Task: estimate the HSE06 result for Sr2CdBiSb in Cmc21, No. 36.
Answer: formation energy -0.91 eV/atom